| compound | space group | case | method | remark | surface energy [J m-2] |
|---|---|---|---|---|---|
| (100) gamma titanium aluminide surface | - | - | DFT-PBEsol | - | 2.1 |
| C15 Laves phase BaPd2 | Fd-3m | (331) surface | DFT-r2SCAN | - | 0.9 |
| Hf$_2$Ti$_3$Ge$_4$ (hafnium titanium germanide) | Pnma | (031) slab | DFT-r2SCAN | - | 2.0 |
| Sm$_2$RhGe$_3$ (samarium rhodium germanide) | P6/mmm | (21$\bar{3}$1) slab | DFT-r2SCAN | - | 1.2 |
| (011) intermetallic ZrMoAl surface | Amm2 | - | DFT-r2SCAN | - | 2.2 |
| (011) Cu$_2$GeSeS$_2$ surface | Imm2 | - | r²SCAN+rVV10 | - | 0.6 |
| (010) intermetallic Mn$_4$Fe$_3$Al surface | Pmmm | - | DFT-r2SCAN | - | 2.0 |
| (001) Mg$_4$Ga$_8$Sn$_4$AsN$_{15}$ surface | Cm | - | DFT-r2SCAN | may be polar | 1.7 |
| La$_3$ScO (lanthanum scandium oxide) | Pm$\bar{3}$m | (100) slab | r²SCAN+rVV10 | - | 1.1 |
| Ba$_2$La$_2$Se$_5$ (barium lanthanum selenide) | Cmcm | (132) slab | r²SCAN+rVV10 | - | 0.6 |
| (10$\bar{1}$1) intermetallic PdBi surface | P6$_3$/mmc | - | DFT-r2SCAN | - | 0.8 |
| Hf$_2$TiSe$_4$ (hafnium titanium selenide) | C2/m | (20$\bar{1}$) slab | r²SCAN+rVV10 | - | 0.6 |
| Ti$_4$As$_3$ (titanium arsenide) | I$\bar{4}$3d | (411) slab | DFT-r2SCAN | - | 1.4 |
| AgBa3N | No. 194 | (10-10) surface plane | DFT-r2SCAN | - | 0.3 |
| Pb$_2$Se$_5$ (lead selenide) | P1 | (110) slab | r²SCAN+rVV10 | - | 0.3 |
| (11$\bar{2}$0) 4H-barium manganite surface | - | - | r²SCAN+U | - | 1.2 |
| CsMn$_2$P$_2$ (cesium manganese phosphide) | I4/mmm | (001) slab | DFT-r2SCAN | - | 0.3 |
| (111) fluorite-type platinum dialuminide surface | - | - | DFT-r2SCAN | - | 1.3 |
| (31$\bar{4}$2) intermetallic PaSc$_3$Ru$_3$ surface | R3m | - | DFT-r2SCAN | - | 1.7 |
| pyrite-type CdSe2 | Pa-3 | (511) surface | r²SCAN+rVV10 | - | 0.5 |
| (210) intermetallic V$_6$FeAl surface | Pm$\bar{3}$ | - | DFT-r2SCAN | - | 2.6 |
| (10$\bar{1}$2) NaLa$_{12}$Ag$_3$Ge$_4$S$_{28}$ surface | P3 | - | DFT-r2SCAN | perhaps lowered by a distortion | 0.7 |
| UCrC$_2$ (uranium chromium carbide) | Pnma | (102) slab | DFT-r2SCAN | - | 2.1 |
| N2SeS2O2 | C2/c | (10-1) surface | r²SCAN+rVV10 | - | 0.2 |